First-principles data

Task: estimate the DFT (r2SCAN) result for D022-ordered CrNi3.
Answer: optical absorption per unit volume of a small spherical particle in water between 400 and 700 nm 9.7 μm²/μm³ and optical absorption per unit volume of a small spherical particle in water between 700 and 1350 nm 3.7 μm²/μm³

Task: estimate the DFT (r2SCAN) result for trigonal BaSc2S3 [P-3m1].
Answer: CIELAB lightness L* 52, colour parameter a* 36, b* coordinate in CIELAB colour space 36 and CIELAB chroma C* 51

Q: What does DFT (r2SCAN) give for monoclinic KAu(SeO4)2 [C2/m]?
A: The m_e* (DOS) is 6.2 m_e, the effective density of states in the conduction band at 300 K is 3.9e+20 cm^-3, the energy distance from the lowest conduction band to the next is 3.06 eV, the hole eff. mass is 5.1 m_e, the valence band DOS mass is 12 m_e and the N_V (300 K) is 1e+21 cm^-3.

Task: estimate the r2SCAN+rVV10 shifted to the HSE06 gap result for triclinic RbPBr3 [P-1].
Answer: static index of refraction (electronic only) 1.92, ε_∞ 3.68, index of refraction at 589 nm 2.00, long-wavelength Δn 0.240, birefringence value (Δn) at λ = 589 nm 0.294 and Abbe number 15